transition-state theory on optB88-vdW//r²SCAN+rVV10 gives the reaction Hf(OiPr)4 → Hf(OiPr)3* + OiPr* (Hf(OiPr)4 = tetraisopropoxohafnium) at a full inhibitor layer of acetic acid (bound by AcOH → C2H3O2* + ½ H2; 7.4 per nm²) on W(110) (clean surface) (1.48 nm² cell, gas at 10 Pa) (remark: not checked against measurements; from a constrained structure, not a true saddle; the final products' energy is unknown; with estimated vibrations) a common logarithm of the net per-site reaction rate in s⁻¹ at 150 °C, competition from other reactions ignored of -97.4, a common logarithm of the net per-site reaction rate in s⁻¹ at 250 °C, competition from other reactions ignored of -79.9 and a common logarithm of the net per-site reaction rate in s⁻¹ at 350 °C, competition from other reactions ignored of -67.9.
transition-state theory on ωB97M-V//r²SCAN+rVV10 predicts that the reaction Hf(NMe2)4 → HfC8H24N4(H)* (in which the surface's O-H bond parts, with what it took from the surface in brackets; Hf(NMe2)4 = tetrakis(dimethylamido)hafnium) at a full inhibitor layer of trimethoxy(phenyl)silane (bound by SiPh(OMe)3 + H* → SiC8H11O2* + CH4O; 2.5 per nm²) on amorphous HfO2 surface bearing 6.7 OH groups per nm² (1.19 nm² cell, gas at 10 Pa) (remark: not checked against measurements; a product has no bond to the surface, and might desorb; a surface atom is drawn up, over an unknown barrier; an unconfirmed saddle; one patch of a glass that a learned potential made; the product can fall back, so it assumes a further step that takes 1 s; with estimated vibrations) has a common logarithm of the net per-site reaction rate in s⁻¹ at 150 °C, competition from other reactions ignored of -29.8, a common logarithm of the net per-site reaction rate in s⁻¹ at 250 °C, competition from other reactions ignored of -28.1 and a common logarithm of the net per-site reaction rate in s⁻¹ at 350 °C, competition from other reactions ignored of -26.9.
transition-state theory on optB88-vdW//r²SCAN+rVV10 gives the reaction Ru(tmm)(CO)3 → C7H5O3Ru* + H* (by C-H scission; Ru(tmm)(CO)3 = tricarbonyl(trimethylenemethane)ruthenium) at a full inhibitor layer of butanal (bound by butanal → C4H7O* + ½ H2; 3.8 per nm²) on bare Ru(0001) (1.57 nm² cell, gas at 10 Pa) (remark: not checked against measurements; assumes that the H is carried off; the inhibitors move aside, over an unknown barrier; with estimated vibrations) a common logarithm of the net per-site reaction rate in s⁻¹ at 150 °C, competition from other reactions ignored of -5.1, a common logarithm of the net per-site reaction rate in s⁻¹ at 250 °C, competition from other reactions ignored of -4.4 and a common logarithm of the net per-site reaction rate in s⁻¹ at 350 °C, competition from other reactions ignored of -3.9.
transition-state theory on optB88-vdW//r²SCAN+rVV10 predicts that the reaction RuO4 → RuO4* (in which the surface's Si-N bond parts) at a full inhibitor layer of pivalic acid (bound by tBuCOOH + NH2* → C5H9O2* + NH3; 3.4 per nm²), less one molecule per cell, on non-crystalline Si3N4 with 4.3 surface NH2 and 4.3 surface NH per square nanometer (1.16 nm² cell, gas at 10 Pa) (remark: not checked against measurements; from a constrained structure, not a true saddle; its edge-sharing tetrahedra may be unusually reactive; one patch of a glass that a learned potential made; the final products' energy is unknown; the slab has a lower form; with estimated vibrations) has a common logarithm of the net per-site reaction rate in s⁻¹ at 150 °C, competition from other reactions ignored of -68.7, a common logarithm of the net per-site reaction rate in s⁻¹ at 250 °C, competition from other reactions ignored of -55.4 and a common logarithm of the net per-site reaction rate in s⁻¹ at 350 °C, competition from other reactions ignored of -46.4.
transition-state theory on ωB97M-V//r²SCAN+rVV10 predicts that the reaction O-H* + Ru(EtCp)(NC4H4) → O-Ru(EtCp)* + pyrrole (Ru(EtCp)(NC4H4) = (ethylcyclopentadienyl)(pyrrolyl)ruthenium) at a full inhibitor layer of bis(dimethylamino)dimethylsilane (bound by SiMe2(NMe2)2 + H* → SiC4H12N* + C2H7N; 2.1 per nm²), less one molecule per cell, on amorphous SiO2 with 4.1 OH per nm² (1.45 nm² cell, gas at 10 Pa) (remark: not checked against measurements; no saddle was found; one patch of a glass that a learned potential made; the products lie above the transition state; the reference layer relaxed to a lower form; the slab has a lower form; with estimated vibrations) has a common logarithm of the net per-site reaction rate in s⁻¹ at 150 °C, competition from other reactions ignored of -10.5, a common logarithm of the net per-site reaction rate in s⁻¹ at 250 °C, competition from other reactions ignored of -7.8 and a common logarithm of the net per-site reaction rate in s⁻¹ at 350 °C, competition from other reactions ignored of -6.0.
transition-state theory on r²SCAN+rVV10 gives the reaction O-[C3H9Si]* + Ru(EtCp)2 → O-Ru(EtCp)* + [C3H9Si]EtCp (Ru(EtCp)2 = bis(ethylcyclopentadienyl)ruthenium) at a full inhibitor layer of (dimethylamino)trimethylsilane (bound by SiMe3(NMe2) + H* → SiC3H9* + C2H7N; 3.9 per nm²) on amorphous Ta2O5 surface bearing 4.7 OH groups per nm² (1.27 nm² cell, gas at 10 Pa) (remark: not checked against measurements; crowded by its periodic images; from a constrained structure, not a true saddle; one patch of a glass that a learned potential made; the final products' energy is unknown; the slab has a lower form; with estimated vibrations) a common logarithm of the net per-site reaction rate in s⁻¹ at 150 °C, competition from other reactions ignored of -71.0, a common logarithm of the net per-site reaction rate in s⁻¹ at 250 °C, competition from other reactions ignored of -57.9 and a common logarithm of the net per-site reaction rate in s⁻¹ at 350 °C, competition from other reactions ignored of -49.0.
transition-state theory on optB88-vdW//r²SCAN+rVV10 gives the reaction CoCp2 → C10H9Co* + H* (by C-H scission; CoCp2 = bis(cyclopentadienyl)cobalt) at a full inhibitor layer of (dimethylamino)trimethylsilane (bound by SiMe3(NMe2) → SiC5H14N* + ½ H2; 2.0 per nm²) on Co(0001) (clean surface) (1.47 nm² cell, gas at 10 Pa) (remark: not checked against measurements; assumes that the H is carried off; its electronic state is in doubt; the inhibitors move aside, over an unknown barrier; with estimated vibrations) a common logarithm of the net per-site reaction rate in s⁻¹ at 150 °C, competition from other reactions ignored of 4.0, a common logarithm of the net per-site reaction rate in s⁻¹ at 250 °C, competition from other reactions ignored of 3.1 and a common logarithm of the net per-site reaction rate in s⁻¹ at 350 °C, competition from other reactions ignored of 2.5.
transition-state theory on optB88-vdW//r²SCAN+rVV10 gives the reaction O-H* + Si(nBu)(OH)3 → O-Si(nBu)(OH)2* + H2O (Si(nBu)(OH)3 = butyltrihydroxysilane) on amorphous Al2O3 surface bearing 7.2 OH groups per nm² (1.11 nm² cell, gas at 10 Pa) (remark: r2SCAN+rVV10 missed its lab check on sticking probabilities; a lower path may exist; one patch of a glass that a learned potential made; the saddle covers only part of the step; the slab has a lower form; with estimated vibrations) a common logarithm of the net per-site reaction rate in s⁻¹ at 150 °C, competition from other reactions ignored of -1.7, a common logarithm of the net per-site reaction rate in s⁻¹ at 250 °C, competition from other reactions ignored of 0.9, a common logarithm of the net per-site reaction rate in s⁻¹ at 350 °C, competition from other reactions ignored of 2.1 and a common logarithm of the net per-site reaction rate in s⁻¹ at 450 °C, competition from other reactions ignored of 1.2.